[WC] Hg2Ba4CoCuO8 (I4/mmm) (remark: doubtful: it includes the strain energy of another functional's geometry): energy of mixing from HgBa2CuO4 and HgBa2CoO4 in the P4/mmm structure = 7.190 meV/atom